Computed values

Lu2MnGeTe5 in P3m1
functional: DFT (PBEsol)
net magnetic moment: 0.56 μB per atom